Calculated properties

tetragonal Al₂CS (I4̄2d) | r2SCAN meta-GGA | mean time between polar phonon emissions by a hot electron 12.0 fs | hot-electron cooling rate −dE/dt from polar LO-phonon emission 6.403 eV/ps | hot-electron effective mass 0.347 mₑ | 1/ε_∞ − 1/ε_0 entering the cooling rate 0.0651